Compound & Case & Method & Electron effective mass m* [m_e] \\
\hline
epsilon-indium monoselenide & 2D slab, thickness 1 layer & rev-vdW-DF2 & 0.18 \\